1. GaAs0.125Sb0.875/InAs on InAs(001): HSE06 + SOC E<sub>c</sub>(second layer) - E<sub>c</sub>(first layer) -0.731 eV, E<sub>v</sub>(first layer) - E<sub>v</sub>(second layer) 0.543 eV, theoretical energy gap of the first layer 0.487 eV, theoretical energy gap of the second layer 0.300 eV
2. Hg0.25Mg0.75S0.875Se0.125/In0.375Ga0.625P0.375Sb0.625 on InP(110): HSE06 + SOC (remark: this method failed a lab check: barrier for electrons) E<sub>c</sub>(second layer) - E<sub>c</sub>(first layer) 0.0513 eV